Within TM, a thin (010)-oriented layer of Mg3In2Ga (~14 Å thick ({110} of the parent tetragonal lattice)) is found to have a workfunction of 3.86 eV.
chalcopyrite silver indium disulfide was studied in PET-MAD-S 1.6 (machine-learned potential), where its E_f equals -0.59 eV per atom.